Calculated properties

At the rev-vdW-DF2 level, CdBe7S5Se3 [P3m1] shows a calculated minimum vertical band gap of 1.921 eV.

At the MS1 level, Ta₃NbAsBi₃ [#8] shows a density of electronic states g(E) within roughly 0.2 eV on either side of the Fermi level of 0.328 states/eV per atom.

According to r²SCAN, theta-Al₂Cu (remark: without LO-TO splitting) has an ω_max(Γ) of 333 1/cm.

According to rigid-ion Morse (force field), reidite (zirconium silicate) (under biaxial strain of +2.4% in the (001) plane) has a min. optical phonon freq. at Γ (imag. as negative) of 228.2 1/cm.